{"compound": "amorphous InGaZnO4 generated with a cooling rate of 3 K/ps", "system": "O atom (bonded to 2 In and 2 Zn at 2.00 to 2.24 Å), undefected host, quenched structure no. 4", "method": "LAK on r2SCAN geometries", "remark": "such values missed their lab check; a learned potential made the glass", "electric quadrupole coupling constant C_Q of the O-17 nucleus [MHz]": -1.88}
{"compound": "amorphous In-Ga-Zn oxide (In:Ga:Zn = 1:3:6)", "system": "O atom (bonded to 1 In, 1 Ga and 2 Zn; 2.63 Å from the defect) at an O vacancy (charge +2; the missing O was bonded to 1 In, 2 Ga and 1 Zn; nearest metals Zn at 2.3 Å, In at 2.6 Å, Ga at 2.8 Å, Ga at 2.9 Å and Ga at 3.1 Å)", "method": "HSE06 on r2SCAN geometries", "remark": "such values missed their lab check; a learned potential made the glass", "electric quadrupole coupling constant C_Q of the O-17 nucleus [MHz]": -3.72}
{"compound": "gas-phase dissociative ionization e⁻ + Ni(EtCp)H → Ni(EtCp) + H⁺ + 2 e⁻", "method": "r2SCAN-D4//ωB97X-D3(BJ)", "remark": "not checked against measurements", "0 K thermochemical threshold energy [eV]": 16.81}
{"compound": "gas-phase abstraction Ir(EtCp)(chd) + OH → Ir(cyclo[C(CH2CH2)CHCHCHCH])(chd) + H2O", "system": "chd: 1,3-cyclohexadiene", "method": "transition-state theory with Eckart tunneling on PW6B95-D3(BJ)//ωB97X-D3(BJ)", "remark": "not checked against measurements", "log10(k_∞/cm³ molecule⁻¹ s⁻¹) at 100 °C": -11.8, "log10(k_∞/cm³ molecule⁻¹ s⁻¹) at 200 °C": -12.1, "log10(k_∞/cm³ molecule⁻¹ s⁻¹) at 300 °C": -12.3, "log10(k_∞/cm³ molecule⁻¹ s⁻¹) at 400 °C": -12.4}
{"compound": "Ni in place of one Si atom 3.1 Å below the Ni-terminated δ-Ni2Si(100) surface", "system": "indices refer to a cell with b < a < c", "method": "RPBE on rescaled rev-vdW-DF2 geometries", "remark": "the same calculation in rev-vdW-DF2 missed its lab check on pure metals", "solute segregation energy (zero at the corresponding site 3.5 Å deep, negative where this site is more stable) [eV]": 0.25}
{"compound": "NH2/NH-terminated β-Si3N4(0001) (6.0 NH2/nm², 6.0 NH/nm²)", "system": "etch step (*N)2(*NH)TiF + H2O(g) → (*N)2TiF(OH)···*NH2 (H2O adding across the Ti-N back bond (to *NH); Ti in place of the reacting Si atom), 1.50 nm² surface cell", "method": "HSE06-D3(BJ)//r2SCAN+rVV10 with a CCSD(T) cluster correction", "remark": "r2SCAN+rVV10 missed its lab check on barriers", "intrinsic activation barrier (referenced to the adsorbed reactants) [eV]": 0.83, "relative TS energy (separated reactants = 0) [eV]": 0.31, "back-reaction barrier [eV]": 0.70}
{"compound": "tetragonal (P42/nmc) ZrO2:Ca with Ca at a cation-site fraction of 3.12% and compensating V_O at an O-site fraction of 1.56%", "system": "epitaxially strained to the (111) plane of the polar phase at +2% biaxial strain, in its own lowest-energy orientation, single Zr31CaO63 SQS", "method": "GGA-PBEsol", "remark": "not checked against measurements; the tetragonal cell is distorted, and is tetragonal only on average", "average ion-clamped dielectric constant ε_∞": 5.44}
{"compound": "transition state of the gas-phase silylation Mo(CH2CHCH2)Cp(CO)2 + SiH4 → Mo(CH2CHCH2)(SiH3)(CO)2 + CpH", "system": "singlet PES", "method": "ωB97X-D3(BJ)", "r_Mo–C (breaking bond) [Å]": 2.21, "Mo–C Mayer BO (bond being broken)": 1.46, "r_H–Si (breaking bond) [Å]": 2.03, "H–Si Mayer BO (bond being broken)": 0.24, "r_Mo–Si (forming bond) [Å]": 2.58, "Mayer bond order of the incipient Mo···Si bond": 0.69}
{"compound": "amorphous ternary oxide containing indium and zinc in a mole ratio of 1 to 1", "system": "Zn atom (bonded to 4 O; 3.02 Å from the defect) at an O vacancy (charge 0; the missing O was bonded to 1 In and 3 Zn; nearest metals Zn at 1.4 Å, Zn at 1.8 Å, Zn at 1.9 Å, In at 2.3 Å and Zn at 3.0 Å)", "method": "r²SCAN", "remark": "such values missed their lab check; a learned potential made the glass", "C_Q (e²qQ/h) of ⁶⁷Zn [MHz]": 22.8, "asymmetry η_Q of the quadrupole coupling tensor": 0.54}
{"compound": "amorphous TiO2 with 4.1 OH per nm²", "system": "tricarbonyl(trimethylenemethane)ruthenium adsorbed on a full inhibitor layer of ethanol (bound by EtOH + OH* → C2H5O* + H2O; 4.1 per nm²), 1.46 nm² cell", "method": "r2SCAN+rVV10", "remark": "one patch of a glass that a learned potential made", "minimum H(molecule)–Ti(surface) distance [Å]": 2.96, "precursor Ru height above the top non-hydrogen atom of the undisturbed layer [Å]": 1.2, "Bader net charge of the adsorbate [e]": -0.01}
{"compound": "Ruddlesden-Popper-type Sr2TiO4 with lead substituting for 1 of the strontium atoms in 4 formula units", "system": "stress-free, space group Cm, the ideal Ruddlesden-Popper cell's axes a ≤ b", "method": "GGA-PBEsol", "remark": "not checked against measurements; the cell is polar, so this may be a frozen ferroelectric's response; includes local shifts around the defects", "ionic polarization calculated from formal charges [μC cm⁻²]": 4.4}
{"compound": "gas-phase reaction Co(hfac)2 + H2O → Co(OH)(hfac) + Hhfac", "system": "hfac: hexafluoroacetylacetonato", "method": "PBE0-D3(BJ)", "remark": "not checked against measurements", "reaction enthalpy ΔH_r at T = 298 K [kJ mol⁻¹]": 134.9, "ΔS_rxn at 298 K and 1 bar [J/(mol K)]": 69}
{"compound": "the transition state of the gas-phase silylation Al(CH3)2Cl + SiH2Cl2 → Al(SiHCl2)(CH3)Cl + CH4", "system": "singlet path", "method": "ωB97X-D3(BJ)", "r_Al–C (breaking bond) [Å]": 2.08, "Al–C Mayer BO (bond being broken)": 0.71, "r_H–Si (breaking bond) [Å]": 1.85, "H–Si Mayer BO (bond being broken)": 0.39, "r_Al–Si (forming bond) [Å]": 2.63, "Mayer bond order of the incipient Al···Si bond": 0.39}
{"compound": "ZrN", "space_group": "Fm-3m", "system": "aluminum-for-zirconium substitution (AlZr), chemical potentials bounded by the elemental phases or spontaneous vacancy formation, competing compounds not considered", "method": "r²SCAN", "remark": "not checked against measurements", "dissolution energy of Al from bulk Al (Zr-rich) [eV]": 2.04, "dissolution energy of Al from bulk Al (N-rich) [eV]": -0.18}
{"compound": "gas-phase reaction CH3C(O)OH + cyclo[OSiH2OSiH2OSiH2OSiH2] → CH3C(O)OSiH2OSiH2OSiH2OSiH2OH", "system": "second reactant: a molecular model of a siloxane ring of four Si; surface modeled: silica", "method": "PW6B95-D3(BJ)//ωB97X-D3(BJ)", "remark": "not checked against measurements", "enthalpy of the singlet transition state relative to the separated reactants at 298 K [kJ mol⁻¹]": 44.2}
{"compound": "amorphous SiO2 with 4.1 Si-CH3 per nm²", "system": "etch step (*O)3Si(CH3) + HF(g) + H2O(g) → (*O)3SiF + CH4(g) + H2O(g) (HF replacing CH3, with H2O as the proton's relay), at a site where one Si atom starts bonded to O at 1.62, O at 1.64, O at 1.67, C at 1.85 Å, 1.45 nm² cell", "method": "r2SCAN+rVV10", "remark": "one patch of a glass that a learned potential made; one site of one small amorphous model", "r(Si-F) at the TS, bond formed [Å]": 1.76, "r(O-H) at the TS, bond formed [Å]": 1.01, "r(C-H) at the TS, bond formed [Å]": 1.46, "r(F-H) at the TS, bond broken [Å]": 1.61, "r(O-H) at the TS, bond broken [Å]": 1.17, "r(Si-C) at the TS, bond broken [Å]": 2.10}
{"compound": "O2-substituted 1T-ZrSe2 single layer, O2 on the Se sublattice, free-standing", "method": "rev-vdW-DF2", "remark": "depends on the cell's size; the same atoms are lower as another defect; a lower bound, as the guest's own compounds aren't counted; not checked against measurements", "energy of formation when neutral, zirconium-rich, taking oxygen from O2 gas [eV]": -6.76, "energy of formation when neutral, selenium-rich, taking oxygen from O2 gas [eV]": -4.82}
{"compound": "amorphous Ga-Zn oxide (Ga:Zn = 1:5)", "system": "O atom (bonded to 1 Ga and 3 Zn at 1.87 to 2.08 Å), defect-free, quenched sample 1", "method": "HSE06 on r2SCAN geometries", "remark": "such values missed their lab check; a learned potential made the glass", "electric quadrupole coupling constant C_Q of the O-17 nucleus [MHz]": -3.18}
{"compound": "gas-phase ion-pair formation e⁻ + GaEtCl2 → GaCl2⁻ + C2H5⁺ + e⁻", "method": "PBE0-D3(BJ)//ωB97X-D3(BJ)", "remark": "not checked against measurements", "0 K thermochemical threshold energy [eV]": 8.10}
{"compound": "phosphosilicate glass with one P to eight Si (modelled as Si32P4O74)", "system": "reaction Si-O + HCl → Si-Cl + H-O of one molecule with one Si-O bond, at one 1.63 Å bond picked for a low transition state, with the attacked Si bonded to 4 O, and the leaving O to 2 Si at an angle of 127° to the bond, at the transition state", "method": "r2SCAN+rVV10", "remark": "the glass is a bond-switching model", "d(Si–O) between the attacked and leaving atoms [Å]": 1.77, "r(Si_attacked–Cl_molecule) [Å]": 2.62, "r(Cl_mol···H_transferred) [Å]": 1.71, "d(O_leaving–H_transferred) [Å]": 1.07}
{"compound": "wurtzite-type AlN with scandium substituted on 37.5% of the cation sites", "system": "zero stress, single Al30Sc18N48 SQS, homogeneous polarization switching via the nonpolar h-BN-like phase", "method": "r²SCAN", "remark": "the same calculation in r2SCAN+rVV10 missed its lab check; probably an upper bound; real films switch at far lower fields", "intrinsic coercive field from max. dE/dP along the path, forward switching [MV/cm]": 11.0, "E_c (intrinsic, max. path slope, backward) [MV/cm]": 11.1}
{"compound": "monoclinic ZrO2", "system": "interstitial oxygen (O(i)), q = +2", "method": "r²SCAN", "remark": "such values missed their lab check, which had only other elements", "Zr 3d E_B(defective) − E_B(pristine) in the initial-state picture for an atom 2.3 Å from the defect centre [eV]": 0.64, "Zr 3d E_B(defective) − E_B(pristine) in the initial-state picture for an atom 2.6 Å from the defect centre [eV]": 0.41, "Zr 3d E_B(defective) − E_B(pristine) in the initial-state picture for an atom 3.0 Å from the defect centre [eV]": 0.54, "initial-state Zr 3d BE shift vs. pristine bulk (one atom at 3.1 Å from the defect center, lower-valued of 2 distinct environments there) [eV]": 0.33, "initial-state Zr 3d core-level shift (CLS, binding-energy scale) from pristine bulk for one atom in the shell 3.1 Å from the defect center, higher in value of the shell's 2 site classes [eV]": 0.53}
{"compound": "gaseous Ti(OMe)4(CO)", "method": "PBE0-D3(BJ)", "molecular dipole moment [D]": 0.77, "highest occupied molecular orbital (HOMO) energy [eV]": -7.60, "computed E_gap (HOMO-LUMO) [eV]": 6.94, "vibrational zero-point energy [kJ mol⁻¹]": 451.7, "standard molar entropy at 298 K [J/(mol K)]": 618, "harmonic wavenumber of the strongest infrared band [cm^-1]": 1191}
{"compound": "osbornite (TiN)", "system": "B(i) diffusion, path: the lowest for long-range travel", "method": "GGA-PBEsol", "remark": "not checked against measurements", "E_mig [eV]": 1.25}
{"compound": "gas-phase dissociation SnMe3(NH2)⁻ → SnMe2(NH2) + CH3⁻", "method": "ωB97M-V//ωB97X-D3(BJ)", "remark": "not checked against measurements; the ion is at best metastable", "dissociation energy D_0 [eV]": 2.21}
{"compound": "vacant O site near the boundary between non-crystalline Al2O3 and non-crystalline InGaZn4O7", "system": "1.4 Å from interface 2 in a-InGaZn4O7, coordinated by 2 In and 2 Zn", "method": "TASK", "remark": "one site in one model; a metastable level in HSE06; the glass itself may hold the carrier; not converged with the cell's size; a lower structure may be missing; the same calculation in HSE06 missed its lab check", "trap energy E_T − E_V for the +2/+1 transition, with respect to the a-InGaZn4O7 valence band [eV]": 1.59}
{"compound": "ZrRhP", "space_group": "Pnma", "system": "r2SCAN structure, axes b < a < c", "method": "r2SCAN+SOC", "remark": "its Fermi surface is small, so slight doping could change this greatly", "areal ballistic conductance for transport normal to the (111) plane [×10¹⁵ S/m²]": 0.0440}
{"compound": "hydroxyl-terminated α-Al2O3(0001) at a bridging OH coverage of 15.3 nm⁻²", "system": "surface O atom (bonded to H and 2 Al, and to Ga of the adsorbate; donating 2 H bonds to O; level with the adsorbate-free surface's top heavy atom) beside intact adsorbed GaMe, surface coverage 0.73 nm⁻²", "method": "PBEsol ΔSCF on r2SCAN+rVV10 geometries", "remark": "its lab check passed, but had no case like this", "O 1s core-level binding energy (CLBE, from the surface's pre-adsorption vacuum level, aligned to one measured peak) [eV]": 535.75, "XPS chemical shift of O 1s from the substrate component [eV]": 1.41}
{"compound": "AlH2Cl on the (110) surface of tungsten", "method": "optB88-vdW//rev-vdW-DF2", "remark": "the same calculation in rev-vdW-DF2 missed its lab check; some starts fell apart, so it may be short-lived", "adsorption energy (negative values indicate binding) [eV]": -3.26, "formation energy relative to Al(s), HCl(g) and H2(g) [eV]": -3.65}
{"compound": "elementary step TaCl5(ads) + Al(ads) → TaCl4(ads) + AlCl(ads) on the Al-terminated (110) surface of Al3Ta", "method": "rev-vdW-DF2", "remark": "this method puts whole depositions too far uphill; the program warned about an electronic state", "surface reaction energy ΔE, each adsorbate in its own cell [eV]": -0.68}
{"compound": "CoO(iPr-amd) adsorbed on Co(0001)", "system": "iPr-amd: N,N'-diisopropylacetamidinate", "method": "rev-vdW-DF2", "shortest bond from adsorbate Co to surface Co [Å]": 2.24, "minimum adsorbate–surface N–Co distance [Å]": 2.02, "minimum adsorbate–surface O–Co distance [Å]": 1.92, "longest C-C bond length in the adsorbate [Å]": 1.53, "longest intra-adsorbate C-N bond length [Å]": 1.51, "r(Co–N) within the adsorbate [Å]": 1.92}
{"compound": "O atom in an interstitial site of the asymmetric 70° (10 -6 -4 1)/(8 -6 -2 -9) GB in hcp Ru", "system": "site 2 of 137, sorted from most to least stable with an ML potential, 0.99 solute atoms nm⁻²", "method": "r²SCAN", "remark": "not checked against measurements", "energy change on moving the solute from its most stable site in bulk Ru to this site (negative if bound) [eV]": -2.48}